DFT results

Compound & Symmetry & System & experimental value & Method & Remark & Result \\
\hline
AlGaCd$_2$Ag$_2$Te$_3$Se$_3$ & P1 & - & - & Meep, on r²SCAN with the gap of HSE06 & - & wire-grid PER at 248 nm 59.5 dB; transmittance of the wire-grid polariser at a wavelength of 248 nm 40 % \\
Al$_5$Ge$_3$ & Pmma & - & - & r²SCAN & - & calculated energy gap 0.0 eV \\
Pt$_6$SbAsTe$_2$ & R3m & spin-orbit: if heavy & - & the bands' velocities (r²SCAN, with PBEsol's spin-orbit correction) & - & r²SCAN intraband plasma frequency with spin-orbit coupling correction, if any 4.15 eV \\
SrC$_6$Br & P$\bar{6}$m2 & - & - & r²SCAN & - & average volume per atom 15 Å³ per atom \\
ZnMgSi$_2$N$_4$ & P2$_1$ & temperature: 300, grain: 20, mass of: Zn, mass: 24.3 & - & Boltzmann equation in r²SCAN, with Zn's mass set to 24.3 & - & relative coherence contribution to the lattice thermal conductivity at 300 K (BTE, r2SCAN, one element's mass changed) 0.47 %; r2SCAN BTE 4ph share of heat-carrying phonon scattering at T = 300 K with mass substitution on one element 2.2 %; mean free path above which phonons carry half of the heat at 300 K (Boltzmann transport equation, r²SCAN, altered mass for one element) 261.7 nm; lattice thermal conductivity along the a axis at 300 K from the Boltzmann transport equation in r2SCAN with the atomic mass of one element changed 61.29 W/m·K; r2SCAN lattice thermal conductivity κ$_{lat}$ in the b direction at 300 K from the Boltzmann transport equation with one element's mass altered 64.83 W/m·K; c-axis lattice thermal conductivity at 300 K from the Boltzmann transport equation in r2SCAN with the atomic mass of one element altered 60.67 W/m·K \\
Cr$_6$HfGe$_5$As & Pm & - & - & r²SCAN & - & largest local moment 2.57 μB; saturation magnetic polarisation J$_s$ 0.00 T; magnitude of the spin polarisation P at the Fermi energy 0.00 %; FM stabilisation energy against the most favourable competing order -148 meV per magnetic atom \\
AuAg$_4$Cu$_3$Li$_{16}$Sb$_8$ (100) surface & P$\bar{4}$m2 & - & - & r²SCAN+rVV10 & - & surface energy γ 0.7 J/m^2 \\
ordered Ge$_{0.2}$Si$_{0.8}$C (130) surface & I$\bar{4}$ & - & - & r²SCAN & - & surface energy γ 3.4 J/m^2 \\
NbTiGe$_4$ & F222 & - & - & r²SCAN & - & average volume per atom 16 Å³ per atom \\
Zr$_3$La$_2$N$_6$ & C2/m & - & - & HSE & - & average volume per atom 15 Å³ per atom \\
AlMgCaLiS$_4$ (010) surface & Pc & - & - & r²SCAN & - & surface energy γ 0.5 J/m^2 \\
Ni3PdZn4 & P4/mmm & - & - & r²SCAN & - & electrical resistivity due to phonon scattering at 300 K in the direction of highest conductivity, calculated with r²SCAN 4.01 micro-ohm cm; resistivity anisotropy ρ$_{max}$/ρ$_{min}$ (r2SCAN) 1.41; r2SCAN electron-phonon resistivity at 77 K in the Ziman approximation 0.83 micro-ohm cm; r2SCAN relative temperature coefficient of the electron-phonon resistivity, d(ln ρ)/dT, at 300 K 0.358 % per K; electron mean free time in the Drude model at 300 K 25.3 fs; plasma energy ħω_p (r2SCAN) 6.23 eV \\
tantalum oxyphosphate & Imm2 & - & - & r²SCAN & - & calculated energy gap 4.0 eV \\
Zn$_2$HgRb$_2$GeTe$_6$ & C2/c & - & - & r²SCAN+rVV10 & - & average volume per atom 35 Å³ per atom \\
PdNa$_2$TeSe & Imm2 & - & - & vdW-DF-cx & - & E$_f$ -0.7 eV atom⁻¹ \\
Cs6CdTl6Ge6 & R-3 & (10-11) surface & - & GGA-PBEsol & - & ionization energy 2.5 eV \\
Ga$_2$MgAs$_2$Te$_2$S$_2$ & R$\bar{3}$m & - & - & r²SCAN+rVV10 & - & B$_0$ 33 GPa \\
Sc$_2$Ba$_4$NaB$_8$O$_{18}$Cl$_3$ & P4$_2$nm & - & - & r²SCAN & without LO-TO splitting & ω$_{max}$(Γ) 1432 1/cm \\
VCrO$_3$ & R3c & - & - & r²SCAN+U & - & calculated density 5.05 g/cm³; energy above the lowest-energy combination of other phases 8 meV per atom \\
BiThSb & I4/mmm & - & - & r²SCAN+rVV10 & - & product of bulk resistivity and electron mean free path 23.9 10⁻¹⁶ Ω m²; resistivity–mean free path product along the most favorable axis 19.7 10⁻¹⁶ Ω m²; resistivity times electron mean free path along the axis where the product is largest 41.8 10⁻¹⁶ Ω m²; degree of current spin polarization (negative when minority-spin dominated) 0.00 % \\
Cd$_2$Si$_3$Se$_7$S & Cm & - & - & r²SCAN & - & calculated energy gap 2.3 eV \\
SnBa$_2$ & Fm$\bar{3}$m & - & - & r²SCAN & - & calculated density 4.37 g/cm³; energy above the lowest-energy combination of other phases 44 meV per atom; E$_{coh}$ 3.17 eV atom⁻¹ \\
ZnCdHg$_2$Se$_4$ & P$\bar{4}$2m & - & - & r²SCAN & - & B$_0$ 54 GPa \\
BiSb$_3$Te$_6$ & C2/m & - & - & r²SCAN+rVV10 & - & E$_f$ -0.2 eV atom⁻¹ \\
CuPd$_6$Fe$_2$ & Fmmm & - & - & r²SCAN & - & width of the spectral range with hyperbolic behavior 0.00 eV; chroma √(a*² + b*²) 2; color coordinate L* 85; colour coordinate a* -1; b* 2; smallest principal value of ħω_p 5.52 eV \\
monoclinic MnSb$_2$S$_4$ & - & - & MnSb2S4 (Pnma): density 4.512 g/cm³ (single crystal, 295 K, X-ray density, single-crystal X-ray diffraction) & r²SCAN+rVV10 & - & calculated density 4.31 g/cm³; energy above the lowest-energy combination of other phases 2 meV per atom; E$_{coh}$ 3.59 eV atom⁻¹ \\
CaIrO3 & Pnma & - & - & r²SCAN & - & width of the transparency window above the lowest plasmon 0.00 eV; width of the spectral range with hyperbolic behavior 0.00 eV; chroma √(a*² + b*²) 10; color coordinate L* 62; colour coordinate a* -6; b* -7 \\
MoInS$_2$ & R$\bar{3}$m & - & - & r²SCAN+rVV10 & - & shear elastic modulus 25.1 GPa; elastic modulus 64.5 GPa \\
WOF$_6$ & Cm & - & - & r²SCAN+U+rVV10 & - & E$_f$ -2.1 eV atom⁻¹ \\
ThYB$_5$ & P2$_1$/c & - & - & r²SCAN & - & shear elastic modulus 114 GPa; elastic modulus 270 GPa \\
ZnMg$_3$Si$_3$As$_6$Te & R3 & - & - & r²SCANh & - & E$_f$ -0.4 eV atom⁻¹ \\
NbTiO$_3$N & P2$_1$ & - & - & Meep, on r²SCAN with the gap of HSE06 & - & efficiency of one zone of a flat lens at a wavelength of 532 nm 79 % \\